Formula & System & Functional & Remark & Result \\
\hline
Cl-substituted a-HfO2 that started with 6.7 OH per nm², with 3.3 Cl per nm² replacing OH & recoil ejection of Hf from the surface, θ = 0° kick along the outward normal to Hf, 15.57 eV, anchored by 5 Hf-O and 2 Hf-Cl bonds, 3.39 Å below the highest atom, 1.19 nm² cell, 0 K, single trajectory & r²SCAN molecular dynamics & may be off, as the trajectory didn't conserve energy well; a learned potential made the glass & increase in potential energy at t = 494.31 fs 10.38 eV; increase in potential energy at t = 556.88 fs 11.43 eV \\
F/Si(100) at a coverage of 13.5 atoms/nm² (starting from the clean p(2×2) buckled-dimer surface) & one impact of a neutral 35 eV Ar atom, θ_i = 0°, aimed at a spot 0.1 Å from the highest-lying Si atom, trajectory line 1.30 Å from F lying 0.8 Å above the top and 1.50 Å from F lying 0.6 Å above the top, T = 0 K, depth counted down from the host's highest atom, negative above it & r²SCAN molecular dynamics & one trajectory, not a mean & increase in potential energy at t = 1 fs -0.03 eV; increase in potential energy at t = 6 fs 0.15 eV; increase in potential energy at t = 11 fs 1.86 eV; increase in potential energy at t = 16.4 fs 8.91 eV; increase in potential energy at t = 21.8 fs 18.11 eV; increase in potential energy at t = 27.8 fs 13.26 eV \\
clean Cu(111) surface after addition of 6.1 S/nm² & recoil ejection of S from the surface, individual trajectory of sulfur recoiling perpendicularly outward from the very top of the slab, initial kinetic energy 4.769 eV, 3 S–Cu bonds to the surface, 0 K, 0.66 nm² cell & r²SCAN molecular dynamics & - & increase in potential energy at t = 10.08 fs 1.13 eV; increase in potential energy at t = 23.26 fs 2.77 eV; increase in potential energy at t = 42.09 fs 3.64 eV; increase in potential energy at t = 67.07 fs 4.12 eV; increase in potential energy at t = 101.04 fs 4.29 eV \\
amorphous SiO2 with 4.1 Si-CH3 per nm² & recoil ejection of Si(CH3) from the surface, kick along the outward normal to the group Si(CH3) as a whole, which has 3 Si-O bonds to the surface and whose Si lies 2.25 Å below the highest atom, 1.45 nm² cell at 0 K, one trajectory after a recoil of 30.63 eV & r²SCAN molecular dynamics & a learned potential made the glass & increase in potential energy at t = 4.61 fs 2.08 eV; increase in potential energy at t = 9.22 fs 5.33 eV; increase in potential energy at t = 13.86 fs 8.35 eV; increase in potential energy at t = 19.49 fs 11.00 eV; increase in potential energy at t = 25.76 fs 13.17 eV; increase in potential energy at t = 33.51 fs 15.15 eV \\
initially bare W(110), after adding 14.2 F per nm² & one impact of a neutral 15 eV Ar atom, incident along the normal, on a line that passes 1.68 Å from F 1.6 Å above the top and 1.37 Å from F 1.3 Å above the top, slab at 0 K, depths below the host's highest atom, negative above it & r²SCAN molecular dynamics & one trajectory, not a mean & increase in potential energy at t = 296.2 fs 3.83 eV \\